DFT results

Within r²SCAN+rVV10, a neutral P atom on Si's site in biaxially strained H-covered Si(001)-(2×1), ε = +3.0% (surface cell area 2.51 nm²) (remark: this method missed its lab check) is found to have a segregation energy from the ninth atomic layer to the top atomic layer (negative if favourable) of 0.00 eV, a segregation energy from the ninth atomic layer to the second atomic layer (negative if favourable) of -0.10 eV, a segregation energy from the ninth atomic layer to the third atomic layer (between the dimer rows) (negative if favourable) of 0.25 eV, a segregation energy from the ninth atomic layer to the third atomic layer (under a dimer row) (negative if favourable) of -0.26 eV, a segregation energy from the ninth atomic layer to the fourth atomic layer (between the dimer rows) (negative if favourable) of 0.13 eV and a segregation energy from the ninth atomic layer to the fourth atomic layer (under a dimer row) (negative if favourable) of -0.17 eV.
A neutral Ge atom on Si's site in clean Si(001)-2×1, calculated in a cell of four dimers (1.18 nm² surface cell) was studied in rev-vdW-DF2//r²SCAN+rVV10 (remark: r2SCAN+rVV10 missed its lab check), where its segregation energy from the ninth atomic layer to the top atomic layer (negative if favourable) equals -0.42 eV, its segregation energy from the ninth atomic layer to the second atomic layer (negative if favourable) equals -0.05 eV, its segregation energy from the ninth atomic layer to the third atomic layer (between the dimer rows) (negative if favourable) equals -0.05 eV, its segregation energy from the ninth atomic layer to the third atomic layer (under a dimer row) (negative if favourable) equals 0.02 eV, its segregation energy from the ninth atomic layer to the fourth atomic layer (between the dimer rows) (negative if favourable) equals -0.04 eV and its segregation energy from the ninth atomic layer to the fourth atomic layer (under a dimer row) (negative if favourable) equals 0.02 eV.
A neutral Ga atom on Si's site in Cl-covered Si(001)-2×1 (surface cell area 2.36 nm²) was studied in HSE06-D3(BJ)//r²SCAN+rVV10 (remark: r2SCAN+rVV10 missed its lab check; its electronic state is in doubt), where its segregation energy from the ninth atomic layer to the top atomic layer (negative if favourable) equals -0.12 eV, its segregation energy from the ninth atomic layer to the second atomic layer (negative if favourable) equals 0.02 eV, its segregation energy from the ninth atomic layer to the third atomic layer (between the dimer rows) (negative if favourable) equals -0.12 eV, its segregation energy from the ninth atomic layer to the third atomic layer (under a dimer row) (negative if favourable) equals 0.15 eV, its segregation energy from the ninth atomic layer to the fourth atomic layer (between the dimer rows) (negative if favourable) equals -0.08 eV and its segregation energy from the ninth atomic layer to the fourth atomic layer (under a dimer row) (negative if favourable) equals 0.09 eV.
Within RPBE//r²SCAN+rVV10, a neutral N atom on Si's site in hydrogen-terminated Si(001)-2×1 surface (2.36 nm² surface cell) (remark: r2SCAN+rVV10 missed its lab check; includes a rearrangement of the surface) is found to have a segregation energy from the ninth atomic layer to the top atomic layer (negative if favourable) of -0.82 eV, a segregation energy from the ninth atomic layer to the third atomic layer (between the dimer rows) (negative if favourable) of 0.24 eV, a segregation energy from the ninth atomic layer to the third atomic layer (under a dimer row) (negative if favourable) of -0.53 eV, a segregation energy from the ninth atomic layer to the fourth atomic layer (between the dimer rows) (negative if favourable) of 0.16 eV, a segregation energy from the ninth atomic layer to the fourth atomic layer (under a dimer row) (negative if favourable) of -0.23 eV and a segregation energy from the ninth atomic layer to the sixth atomic layer (negative if favourable) of 0.02 eV.
Within HSE06-D3(BJ)//r²SCAN+rVV10, a neutral C atom on Si's site in clean Si(001)-2×1, strained by −3.0% in its plane (2.22 nm² surface cell) (remark: r2SCAN+rVV10 missed its lab check) is found to have a segregation energy from the ninth atomic layer to the top atomic layer (negative if favourable) of -0.45 eV, a segregation energy from the ninth atomic layer to the second atomic layer (negative if favourable) of -0.12 eV, a segregation energy from the ninth atomic layer to the third atomic layer (between the dimer rows) (negative if favourable) of 0.36 eV, a segregation energy from the ninth atomic layer to the fourth atomic layer (between the dimer rows) (negative if favourable) of 0.29 eV, a segregation energy from the ninth atomic layer to the fourth atomic layer (under a dimer row) (negative if favourable) of -0.62 eV and a segregation energy from the ninth atomic layer to the sixth atomic layer (negative if favourable) of -0.05 eV.
A neutral Ga atom on Ge's site in 2×1 reconstruction of the clean Ge(001) surface (surface cell area 1.28 nm²) was studied in HSE06-D3(BJ)//r²SCAN+rVV10 (remark: r2SCAN+rVV10 missed its lab check; may include the trapping of the dopant's carrier), where its segregation energy from the ninth atomic layer to the top atomic layer (negative if favourable) equals -0.36 eV, its segregation energy from the ninth atomic layer to the second atomic layer (negative if favourable) equals -0.05 eV, its segregation energy from the ninth atomic layer to the third atomic layer (between the dimer rows) (negative if favourable) equals -0.13 eV, its segregation energy from the ninth atomic layer to the third atomic layer (under a dimer row) (negative if favourable) equals -0.01 eV, its segregation energy from the ninth atomic layer to the fourth atomic layer (between the dimer rows) (negative if favourable) equals -0.07 eV and its segregation energy from the ninth atomic layer to the fourth atomic layer (under a dimer row) (negative if favourable) equals 0.03 eV.
Within HSE06-D3(BJ)//r²SCAN+rVV10, a neutral Pb atom on Si's site in Cl-covered Si(001)-2×1 (surface cell area 2.36 nm²) (remark: r2SCAN+rVV10 missed its lab check) is found to have a segregation energy from the ninth atomic layer to the top atomic layer (negative if favourable) of 0.05 eV, a segregation energy from the ninth atomic layer to the second atomic layer (negative if favourable) of -0.16 eV, a segregation energy from the ninth atomic layer to the third atomic layer (between the dimer rows) (negative if favourable) of -0.25 eV, a segregation energy from the ninth atomic layer to the third atomic layer (under a dimer row) (negative if favourable) of 0.07 eV, a segregation energy from the ninth atomic layer to the fourth atomic layer (between the dimer rows) (negative if favourable) of -0.23 eV and a segregation energy from the ninth atomic layer to the fourth atomic layer (under a dimer row) (negative if favourable) of 0.17 eV.
Within r²SCAN+rVV10, a neutral Bi atom on Si's site in Cl-covered Si(001)-2×1 (surface cell area 2.36 nm²) (remark: this method missed its lab check) is found to have a segregation energy from the ninth atomic layer to the top atomic layer (negative if favourable) of -0.19 eV, a segregation energy from the ninth atomic layer to the second atomic layer (negative if favourable) of -0.27 eV, a segregation energy from the ninth atomic layer to the third atomic layer (between the dimer rows) (negative if favourable) of -0.17 eV, a segregation energy from the ninth atomic layer to the third atomic layer (under a dimer row) (negative if favourable) of 0.02 eV, a segregation energy from the ninth atomic layer to the fourth atomic layer (between the dimer rows) (negative if favourable) of -0.20 eV and a segregation energy from the ninth atomic layer to the fourth atomic layer (under a dimer row) (negative if favourable) of 0.12 eV.